Computed values

Task: estimate the r2SCAN result for ScCo6Zn6 [Immm].
Answer: bulk elastic modulus 133 GPa

Q: What does r2SCAN give for TaRh2Cu [P4/mmm]?
A: The bulk elastic modulus is 251 GPa.

Q: What does r2SCAN give for Sc2Rh5SiB2 [P4/mbm]?
A: The bulk elastic modulus is 226 GPa.

Task: estimate the r2SCAN result for K2ZnH4 [Pnma].
Answer: bulk elastic modulus 19 GPa

Task: estimate the r2SCAN+rVV10 result for C14H11ClN2O [P-1].
Answer: bulk elastic modulus 14 GPa

Q: What does r2SCAN give for Zr3NbMn8 [Cm]?
A: The bulk elastic modulus is 82 GPa.

Q: What does r2SCAN give for Nd3RuO7 [Amm2]?
A: The bulk elastic modulus is 117 GPa.

Q: What does r2SCAN give for YSc4Ir5 [P4/mmm]?
A: The bulk elastic modulus is 171 GPa.

Task: estimate the r2SCAN result for Sn5(PO4)6 [R-3].
Answer: bulk elastic modulus 71 GPa

Task: estimate the r2SCAN result for ScIr3B2 [P6/mmm].
Answer: bulk elastic modulus 273 GPa

Task: estimate the r2SCAN+U result for double perovskite Ca2NiWO6.
Answer: bulk elastic modulus 160 GPa

Q: What does r2SCAN give for HfCoGa [P-62m]?
A: The bulk elastic modulus is 156 GPa.

Q: What does r2SCAN give for zinc blende GeSi [F-43m]?
A: The bulk elastic modulus is 84 GPa.

Q: What does r2SCAN give for Y6AuS5 [C2/m]?
A: The bulk elastic modulus is 87 GPa.

Q: What does r2SCAN give for YNi4Au8 [I4/mmm]?
A: The bulk elastic modulus is 142 GPa.

Task: estimate the r2SCAN+U+rVV10 result for MnSb2F8 [C2/m].
Answer: bulk elastic modulus 40 GPa